Formula & Symmetry & Case & Method & Base-10 logarithm of the hole carrier concentration per cubic centimeter at 700 K & E$_F$ − E$_V$ at 700 K [eV] \\
\hline
BaSrO$_2$ & R$\bar{3}$m, #166 & put: acceptor, on: cation, density: 19, kelvin: 700, level: hse06-edges & py-sc-fermi, on r²SCAN's energies with HSE06's band edges & 15.3 & 0.82 \\